First-principles data

| Formula | System | Method | Remark | Median log10 gas permeability over 5 cells (mol·m⁻¹·s⁻¹·Pa⁻¹, dilute limit, 25 °C) | Median log10 gas permeability over 5 cells (mol·m⁻¹·s⁻¹·Pa⁻¹, dilute limit, 200 °C) | Median log10 gas permeability over 5 cells (mol·m⁻¹·s⁻¹·Pa⁻¹, dilute limit, 400 °C) |
|---|---|---|---|---|---|---|
| amorphous phase of GeS$_{2}$ | one CH4 molecule | transition-state theory on r2SCAN on r2SCAN+rVV10 geometries | not checked against measurements; a learned potential made the glass; uncertain by an order of magnitude or more; a real film may be far more permeable; in some cells the top is approximate, as no saddle converged, or what the saddle joins is unconfirmed, or the barrier is only a lower bound for its path, or one of the path's saddles is unconfirmed, so the barrier may be too low | -30.2 | -24.3 | -21.2 |